Calculated properties

ScPd2Au8 (C2/m) | r²SCAN | mean Bader charge on scandium atoms 1.75 e | mean Bader charge on palladium atoms 0.05 e | mean Bader charge on gold atoms -0.23 e
Rb₃NaU₂Se₆ (C2/m) | r2SCAN+rVV10 | mean Bader charge on rubidium atoms 0.79 e | mean Bader charge on sodium atoms 0.86 e | mean Bader charge on uranium atoms 1.98 e | mean Bader charge on selenium atoms -1.20 e
BaZn₄Sn₁₂ (Im3̄) | r²SCAN | mean Bader charge on barium atoms 1.28 e | mean Bader charge on zinc atoms -0.17 e | mean Bader charge on tin atoms -0.05 e
LaRh₂Ga₂ (I4/mmm) | r²SCAN | mean Bader charge on lanthanum atoms 1.59 e | mean Bader charge on rhodium atoms -0.84 e | mean Bader charge on gallium atoms 0.04 e
Ca₄As₂N (I4/mmm) | r²SCAN | mean Bader charge on calcium atoms 1.41 e | mean Bader charge on arsenic atoms -1.90 e | mean Bader charge on nitrogen atoms -1.84 e
TlAlVF6 (Imma) | r2SCAN+U | mean Bader charge on thallium atoms 0.91 e | mean Bader charge on aluminum atoms 2.64 e | mean Bader charge on vanadium atoms 1.63 e | mean Bader charge on fluorine atoms -0.87 e
BaAgAuSn₂ (I4̄m2) | r²SCAN | mean Bader charge on barium atoms 1.30 e | mean Bader charge on silver atoms -0.34 e | mean Bader charge on gold atoms -0.87 e | mean Bader charge on tin atoms -0.05 e
Pt₃Cu₄ (R3) | r²SCAN | mean Bader charge on platinum atoms -0.40 e | mean Bader charge on copper atoms 0.30 e
AcGeIrO₆ (P3̄1c) | r²SCAN | mean Bader charge on actinium atoms 2.43 e | mean Bader charge on germanium atoms 2.50 e | mean Bader charge on iridium atoms 2.06 e | mean Bader charge on oxygen atoms -1.17 e
CrPt₁₂In₃ (P4/mmm) | r²SCAN | mean Bader charge on chromium atoms 1.22 e | mean Bader charge on platinum atoms -0.39 e | mean Bader charge on indium atoms 1.14 e
Dy2CdS4 (Fd-3m) | r2SCAN+rVV10 | mean Bader charge on dysprosium atoms 1.97 e | mean Bader charge on cadmium atoms 1.01 e | mean Bader charge on sulfur atoms -1.24 e
Zr₃GaCN (P3̄m1) | r²SCAN | mean Bader charge on zirconium atoms 1.74 e | mean Bader charge on gallium atoms -1.13 e | mean Bader charge on carbon atoms -2.11 e | mean Bader charge on nitrogen atoms -1.97 e
SrNi4As2 (R-3m) | r²SCAN | mean Bader charge on strontium atoms 1.36 e | mean Bader charge on nickel atoms 0.00 e | mean Bader charge on arsenic atoms -0.69 e
BaAu₂Ge (I4̄m2) | r²SCAN | mean Bader charge on barium atoms 1.38 e | mean Bader charge on gold atoms -0.67 e | mean Bader charge on germanium atoms -0.03 e
Sc₄Au₂In₅ (P2/m) | r²SCAN | mean Bader charge on scandium atoms 1.52 e | mean Bader charge on gold atoms -1.55 e | mean Bader charge on indium atoms -0.59 e
Y₂CoAu (P4/mmm) | r²SCAN | mean Bader charge on yttrium atoms 1.56 e | mean Bader charge on cobalt atoms -1.48 e | mean Bader charge on gold atoms -1.65 e
La2YbS4 (I-42d) | r²SCAN | mean Bader charge on lanthanum atoms 1.88 e | mean Bader charge on ytterbium atoms 1.58 e | mean Bader charge on sulfur atoms -1.33 e
CaNi₂Ga₂B (P4/mmm) | r²SCAN | mean Bader charge on calcium atoms 1.36 e | mean Bader charge on nickel atoms -0.34 e | mean Bader charge on gallium atoms -0.14 e | mean Bader charge on boron atoms -0.40 e
C₁₅H₁₀BrFO₃S (P1̄) | r2SCAN+rVV10 | mean Bader charge on carbon atoms 0.07 e | mean Bader charge on hydrogen atoms 0.09 e | mean Bader charge on oxygen atoms -1.30 e | mean Bader charge on sulfur atoms 2.70 e | mean Bader charge on bromine atoms -0.09 e | mean Bader charge on fluorine atoms -0.69 e
ScMgIrCu (F-43m) | r²SCAN | mean Bader charge on scandium atoms 1.58 e | mean Bader charge on magnesium atoms 1.59 e | mean Bader charge on iridium atoms -2.40 e | mean Bader charge on copper atoms -0.77 e
Na3YPa2Te6 (C2/m) | r2SCAN+rVV10 | mean Bader charge on sodium atoms 0.85 e | mean Bader charge on yttrium atoms 1.79 e | mean Bader charge on protactinium atoms 1.74 e | mean Bader charge on tellurium atoms -1.30 e
Mg₃Ag₃Al₂ (Immm) | r²SCAN | mean Bader charge on magnesium atoms 1.56 e | mean Bader charge on silver atoms -1.52 e | mean Bader charge on aluminum atoms -0.06 e
W₃TeO₁₂ (P1) | r²SCAN | mean Bader charge on tungsten atoms 3.21 e | mean Bader charge on tellurium atoms 3.61 e | mean Bader charge on oxygen atoms -1.10 e
YMo₆Se₄S₄ (P1) | r²SCAN | mean Bader charge on yttrium atoms 2.01 e | mean Bader charge on molybdenum atoms 0.90 e | mean Bader charge on selenium atoms -0.86 e | mean Bader charge on sulfur atoms -1.00 e